{"formula": "Al7 B1 N8", "sg": "Cm, #8", "case": "interstitial Ta atom, chemically ordered alloy", "xc": "DD-RSH-CAM", "remark": "a lower state may be missing; this method missed its lab check", "maximum stable charge state, q_max [e]": 5}
{"formula": "cristobalite-like GeSe₂", "sg": "I4̄2d, #122", "case": "Er dopant on a Ge site", "xc": "HSE06", "remark": "not checked against measurements", "maximum stable charge state, q_max [e]": 1, "minimum stable charge state [e]": -1}
{"formula": "ferroelectric LiTaO₃", "sg": "R3c, #161", "case": "Cu dopant on a Ta site", "xc": "r²SCAN with HSE06 band edges", "remark": "a further charge may be stable; the carriers may be the host's own; a charge may not be stable; this method missed its lab check", "maximum stable charge state, q_max [e]": 4}
{"formula": "luzonite Ga3AlAs4", "sg": "P-43m", "case": "Pt on Al's site, an ordered alloy", "xc": "r²SCAN with HSE06 band edges", "remark": "a charge may not be stable", "maximum stable charge state, q_max [e]": 2}
{"formula": "ordered InAs₀.₂₅P₀.₇₅", "sg": "P4̄3m, #215", "case": "interstitial Pd atom, chemically ordered alloy", "xc": "HSE06", "remark": "a lower state may be missing; this method missed its lab check", "maximum stable charge state, q_max [e]": 1, "minimum stable charge state [e]": 0.00}
{"formula": "ordered Ga₀.₈₇₅Al₀.₁₂₅As", "sg": "F4̄3m, #216", "case": "K dopant on an Al site, chemically ordered alloy", "xc": "HSE06", "maximum stable charge state, q_max [e]": 0.00, "minimum stable charge state [e]": -2}
{"formula": "ordered In₀.₅Al₀.₅P", "sg": "P4̄m2, #115", "case": "Nb dopant on an Al site", "xc": "r²SCAN with HSE06 band edges", "maximum stable charge state, q_max [e]": 2, "minimum stable charge state [e]": -1}
{"formula": "rhombohedral BaTiO₃", "sg": "R3m, #160", "case": "N dopant on an O site", "xc": "DD-RSH-CAM", "remark": "a further charge may be stable; this method missed its lab check", "maximum stable charge state, q_max [e]": 5, "minimum stable charge state [e]": -1}
{"formula": "ordered Mg₀.₅Zn₀.₅Se", "sg": "P4̄m2, #115", "case": "Mo dopant on a Mg site, chemically ordered alloy", "xc": "DD-RSH-CAM", "maximum stable charge state, q_max [e]": 2, "minimum stable charge state [e]": -1}
{"formula": "sphalerite (ZnS)", "case": "interstitial B atom", "xc": "DD-RSH-CAM", "remark": "a lower state may be missing; a further charge may be stable; this method missed its lab check", "maximum stable charge state, q_max [e]": 3, "minimum stable charge state [e]": -1}
{"formula": "ordered Hf₀.₅Zr₀.₅O₂", "sg": "P1̄, #2", "case": "Pt dopant on a Zr site, chemically ordered alloy", "xc": "HSE06", "remark": "the carriers may be the host's own; a charge may not be stable", "maximum stable charge state, q_max [e]": 2}
{"formula": "2H-MoSe₂", "sg": "P6₃/mmc, #194", "case": "interstitial Ag atom", "xc": "r²SCAN+rVV10 with HSE06 band edges", "remark": "a lower state may be missing", "maximum stable charge state, q_max [e]": 1, "minimum stable charge state [e]": 0.00}